Simulation summary

With r²SCAN, we obtain for La2Ir3In5 in Cmc21 a PDOS(EF) of lanthanum 5d orbitals per eV per atom of La of 0.60, a PDOS(EF) of lanthanum 4f orbitals per eV per atom of La of 0.086, a PDOS(EF) of iridium 5d orbitals per eV per atom of Ir of 0.44, a PDOS(EF) of indium 5s orbitals per eV per atom of In of 0.045 and a PDOS(EF) of indium 5p orbitals per eV per atom of In of 0.38. Calculations on trigonal ordered Hf2BiAs0.5P0.5 in P-3m1 with r²SCAN yield a PDOS(EF) of hafnium 5d orbitals per eV per atom of Hf of 0.44, a PDOS(EF) of bismuth 6s orbitals per eV per atom of Bi of 0.006, a PDOS(EF) of bismuth 6p orbitals per eV per atom of Bi of 0.046, a PDOS(EF) of arsenic 4s orbitals per eV per atom of As of 0.001, a PDOS(EF) of arsenic 4p orbitals per eV per atom of As of 0.021 and a PDOS(EF) of phosphorus 3p orbitals per eV per atom of P of 0.020.